DFT results

crystal  space group  system  method  remark  energy of substitution [eV]
SnSi7  P3m1  P substituting for Si (site 1 of 7), 1 in 28  r2SCAN  -  0.3
Al<sub>2</sub>GaP<sub>3</sub>  C222, #21  substitutional Ge on the Al site (GeAl) (site 1 of 3), on 1 of 8 sublattice sites  PBE  doubtful: it includes the strain energy of another functional's geometry  2.0
AlGaO<sub>3</sub>  Cm, #8  substitutional Ti on the Al site (TiAl) (6-fold site), on 1 of 6 sublattice sites  PBEsol  -  0.9
Hf<sub>2</sub>S<sub>3</sub>Se<sub>3</sub>Ti  P3m1, #156  substitutional As on the Se site (AsSe) (site 1 of 3), on 1 of 12 sublattice sites  PBE+D3(BJ)  -  1.5
MoNbS<sub>2</sub>Se<sub>2</sub>  P3m1, #156  substitutional As on the Se site (AsSe) (next to 3 Mo), on 1 of 8 sublattice sites  PBE+D3(BJ)  -  1.4
ordered Ge<sub>0.5</sub>Si<sub>2.5</sub>N<sub>4</sub>  Pm, #6  substitutional C on the N site (CN) (site 3 of 8), on 1 of 16 sublattice sites  MACE-MPA-0 (machine-learned potential)  -  2.6
orthorhombic BaO<sub>3</sub>Ti  -  substitutional Sr on the Ba site (SrBa), on 1 of 8 sublattice sites  LDA  -  -0.1
HfZrGe2O8  I-4  Al substituting for Ge (site 2 of 2), 1 in 4  WC  doubtful: it includes the strain energy of another functional's geometry  -1.6
InSn  Pm-3m, #221  substitutional Ge on the In site (GeIn), on 1 of 16 sublattice sites  revPBE+D3(BJ)  doubtful: it includes the strain energy of another functional's geometry  0.2
ordered In<sub>0.25</sub>Ga<sub>0.75</sub>Se  -  substitutional Hg on the In site (HgIn) in a sheet, on 1 of 4 sublattice sites  PBE  -  1.4
Se<sub>4</sub>TaW  P-6m2, #187  substitutional In on the W site (InW), on 1 of 4 sublattice sites  PET-OMat-S (machine-learned potential)  doubtful: it includes the strain energy of another functional's geometry  3.1
Ge<sub>5</sub>Si  Cm, #8  substitutional B on the Ge site (BGe) (next to 2 Ge and 2 Si), +1% biaxial strain in the (001) plane, 1/25 doping  LAK  doubtful: it includes the strain energy of another functional's geometry  1.1
InSbSeTe<sub>2</sub>  R3m, #160  substitutional I on the Te site (ITe) (6-fold site), on 1 of 14 sublattice sites  r2SCAN+D3(BJ)  -  -0.3
Cd<sub>4</sub>Mg<sub>2</sub>Se<sub>3</sub>Te<sub>3</sub>  P3m1, #156  substitutional Ga on the Cd site (GaCd) (site 2 of 4), on 1 of 12 sublattice sites  vdW-DF-cx  doubtful: it includes the strain energy of another functional's geometry  0.8
Ti4C3N  Pm-3m  V substituting for Ti (next to 4 C and 2 N), 1 in 16  PBEsol  -  1.1
O<sub>4</sub>ScTa  Pnc2, #30  substitutional La on the Sc site (LaSc), on 1 of 4 sublattice sites  PBE  doubtful: it includes the strain energy of another functional's geometry  0.7
Mo<sub>4</sub>S<sub>6</sub>SeTe  P3m1, #156  substitutional P on the S site (PS) (site 5 of 6), on 1 of 18 sublattice sites  PET-OMat-S+D3(BJ) (machine-learned potential)  -  1.5
SrCu2As2  I4/mmm  Zn substituting for Cu, 1 in 10  PBEsol  -  0.1
FeCo3PtNi3  P-4m2  Al substituting for Co (next to 4 Co, 4 Ni and 4 Pt), 1 in 12  PBEsol  -  -1.5
CoMoTi  Ima2, #46  substitutional Pt on the Co site (PtCo), on 1 of 8 sublattice sites  PET-OMat-S (machine-learned potential)  -  -0.5
alpha-quartz BeF<sub>2</sub>  -  substitutional Ga on the Be site (GaBe), on 1 of 9 sublattice sites  r2SCAN  -  4.6
Ga4PN3  P-43m  Se substituting for N, 1 in 12  r2SCAN  doubtful  0.3
In<sub>4</sub>S<sub>2</sub>SeTe  P3m1, #156  substitutional As on the Se site (AsSe), on 1 of 4 sublattice sites  PBE+D3  doubtful: it includes the strain energy of another functional's geometry  1.4
HgO<sub>6</sub>Sb<sub>2</sub>  P-31m, #162  substitutional P on the Sb site (PSb), on 1 of 6 sublattice sites  SevenNet-l3i5 (machine-learned potential)  -  -1.2